r²SCAN+rVV10 gives monoclinic C20H12CuN2O4 in C2/c a cell volume per atom of 11.0 Å3/atom.